Calculated properties

- AsOTa (P2₁/c): DFT (r2SCAN) ρ 9.704 g cm⁻³, average nearest-neighbor distance 2.198 Å, unit-cell parameter a 6.011 Å, lattice constant b 5.715 Å, cell length c 5.490 Å, ∠(a, c) of the conventional cell 99.31 degrees
- Cd₆SeTe₅ (Cm): DFT (PBEsol) ρ 5.806 g cm⁻³, average nearest-neighbor distance 2.739 Å, unit-cell parameter a 7.868 Å, lattice constant b 13.63 Å, cell length c 7.869 Å, ∠(a, c) of the conventional cell 109.4 degrees
- lithium scandium oxide (LiScO₂) (P6₃/mmc): DFT (LDA) ρ 2.896 g cm⁻³, average nearest-neighbor distance 1.834 Å, unit-cell parameter a 3.154 Å, cell length c 11.17 Å, mean distance between the scandium site and the 6 closest atoms 2.101 Å
- B₃In₂N₉Sc₃Y (P31m): DFT (PBEsol) ρ 5.101 g cm⁻³, average nearest-neighbor distance 1.822 Å, unit-cell parameter a 5.494 Å, cell length c 7.621 Å, mean distance between the boron site and the 6 closest atoms 2.174 Å